Computed values

[DFT-HSE06] baddeleyite-type HfO2, complex of an aluminum-on-hafnium substitution and a zirconium-on-hafnium substitution, charge 0, spin 1/2, about C1 symmetry, nucleus: Al with 6 O at 1.85 to 2.12 Å, part of the defect, 2.12 Å from the atom with the most spin (remark: a lower, rearranged state exists): ²⁷Al C_Q = 6.55 MHz, quadrupole asymmetry parameter = 0.46, atomic spin population (Voronoi partitioning) = -0.007 electrons, site-projected net spin of s character (PAW sphere) = -0.002 electrons, atomic p spin population ρ_p (PAW sphere) = -0.003 electrons, d-orbital spin population in the atom's PAW sphere = -0.001 electrons
[r2SCAN on HSE06 geometries] AlN, complex of a lithium-on-aluminum substitution and a titanium-on-aluminum substitution, charge +1, spin 1, about C1 symmetry, nucleus: Al with 4 N at 1.87 to 1.90 Å, 3.18 Å from the atom with the most spin (remark: the ground state is unsure): ²⁷Al C_Q = 4.12 MHz, atomic spin population (Voronoi partitioning) = -0.003 electrons
[DFT-HSE06] α-Al2O3, bismuth-on-aluminum substitution, charge -1, spin 1/2, about C3 symmetry, nucleus: Al with 6 O at 1.80 to 1.99 Å, 3.92 Å from the atom with the most spin, mean of 3 alike: ²⁷Al C_Q = -5.22 MHz, quadrupole asymmetry parameter = 0.65, atomic spin population (Voronoi partitioning) = 0.002 electrons, atomic p spin population ρ_p (PAW sphere) = 0.001 electrons
[DD-PBE0 on HSE06 geometries] HfZrO4 (Pc), complex of an aluminum-on-hafnium substitution and a nitrogen-on-oxygen substitution, polar orthorhombic phase, Hf and Zr in alternate (001) planes, charge +3, spin 1/2, on the O site with 2 Hf and 1 Zr at a mean 2.11 Å, about C1 symmetry, nucleus: Al with 4 O at 1.79 to 1.89 Å, 1 N at 1.94 Å, 1 Hf at 2.91 Å and 1 Zr at 2.93 Å, part of the defect, 1.94 Å from the atom with the most spin: ²⁷Al C_Q = 12.9 MHz, atomic spin population (Voronoi partitioning) = 0.017 electrons